DFT results

DFT (r2SCAN) run on Al1 Au1 V1 (100) surface [No. 129], terminated by half a layer of Al1 Au1 V1 over Al1 Au1 V1 finished: work function φ = 4.00 eV
DFT (r2SCAN) run on orthorhombic lead zirconate finished: nearest-neighbour Zr–O distance = 2.04 Å, nearest-neighbour Pb–O distance = 2.41 Å
r2SCAN+rVV10 run on B1 N1 O10 Pb6 (011) surface [No. 59], terminated by O over O, from the bulk band edges finished: ionization potential = 5.90 eV
r2SCAN with HSE06 band edges run on beta-tellurium trioxide, Li_i, in equilibrium with the host's decomposition products finished: ΔEf(q = +1) with the Fermi energy at the VBM = -2.36 eV, ΔEf(q = 0) with the Fermi energy at the VBM = 0.53 eV